Computed values

S diffusion along the coincidence interface of Ir(111) with Si-terminated 3C-SiC(111), matched at 4:3 surface cells, rotated by 30°, SiC strained by 1.9% and 1.9%; DFT (PBEsol) (remark: the same calculation in r2SCAN missed its lab check; an idealized interface); segregation energy from its most stable site in bulk Ir (negative if bound) -1.03 eV
Th diffusion along the coincidence interface of Ir(111) with two sheets of graphene, coincidence lattice of 13:16 surface meshes, azimuthal rotation 13.9°, graphene strained by -0.5% and -0.5%; rev-vdW-DF2 (remark: the same calculation in r2SCAN missed its lab check; an idealized interface); segregation energy from its most stable site in bulk Ir (negative if bound) -4.51 eV
Ru at the Σ3 (111)[1-10] symmetric tilt grain boundary (coherent twin) in fcc Ir, 1.3 solute atoms per nm²; r2SCAN meta-GGA (remark: this method missed its lab check; the solute's site lies off the boundary plane); segregation energy from its most stable site in bulk Ir (negative if bound) (most stable site) -0.04 eV
fluorine diffusion along the CSL heterointerface of Ir(111) and Ta-terminated TaN(0001) in the WC structure, 16:13 surface unit cells, twist angle 13.9°, in-plane strain in TaN of 2.7% and 2.7%; RPBE (remark: the same calculation in r2SCAN missed its lab check; an idealized interface; metastable, as the host can rebuild around the defect); segregation energy from its most stable site in bulk Ir (negative if bound) -3.83 eV
germanium interfacial diffusion at the coincidence-lattice interface of Ir(111) against O-terminated SiO2 α-quartz (0001), 13:4 surface unit cells, twist angle 13.9°, in-plane strain in SiO2 of -0.4% and -0.4%; DFT (PBEsol) (remark: the same calculation in r2SCAN missed its lab check; an idealized interface; metastable, as the host can rebuild around the defect); segregation energy from its most stable site in bulk Ir (negative if bound) -1.75 eV